{"formula": "MgTe₈Zr₄", "sg": "C2/m, #12", "xc": "r2SCAN+rVV10", "elastic constant (C44) [GPa]": 24.3, "elastic constant (C55) [GPa]": 23.0, "elastic constant (C66) [GPa]": 33.0, "elastic constant (C15) [GPa]": 4.4, "elastic constant (C25) [GPa]": -5.8, "elastic constant (C35) [GPa]": -0.7}
{"formula": "Sc3VRu4", "sg": "P4/mmm", "xc": "r2SCAN meta-GGA", "unscreened plasma energy of free electrons [eV]": 5.41, "least unscreened plasma energy over polarisations [eV]": 4.05, "lowest plasmon [eV]": 11.01, "sunlight absorbed by an opaque piece [%]": 40, "daylight through a 10 nm film [%]": 18, "width of hyperbolic range [eV]": 0.00}